cubic Li3SbS4 (No. 217) was studied in r²SCAN (remark: doubtful), where its mean electron mass equals 1.22 electron masses.
trigonal MgPbSSe (No. 156) was studied in PBE+D3(BJ), where its mean electron mass equals 0.23 electron masses.